{"compound": "H-covered Si0.5Ge0.5(001)-2×1, coherently strained to Si (−2.0% in-plane strain)", "system": "reaction SiCl2(g) + H* → SiHCl2* (insertion in a surface bond) at a surface Si atom, 2.36 nm² cell", "method": "transition-state theory on rev-vdW-DF2//r²SCAN+rVV10", "remark": "not checked against measurements; one random arrangement of the alloy", "log10 of the rate constant of crossing the barrier in s⁻¹ (from the adsorbed state, 800 °C)": 9.1, "log10 of the rate constant of crossing the barrier in s⁻¹ (from the adsorbed state, 1000 °C)": 9.6}
{"compound": "otherwise H-covered Si(110)", "system": "reaction F* + H* → HF(g) (recombinative desorption) at two bonded surface atoms (Si-F and Si-H), 1.25 nm² cell", "method": "transition-state theory on HSE06-D3(BJ)//r²SCAN+rVV10 with a ωB97M-V cluster correction", "remark": "r2SCAN+rVV10 missed its lab check on barriers; the products lie above the transition state", "log10 of the rate constant of crossing the barrier in s⁻¹ (400 °C)": -10.0, "log10 of the rate constant of crossing the barrier in s⁻¹ (600 °C)": -4.6, "log10 of the rate constant of crossing the barrier in s⁻¹ (800 °C)": -1.3, "log10 of the rate constant of crossing the barrier in s⁻¹ (1000 °C)": 1.1}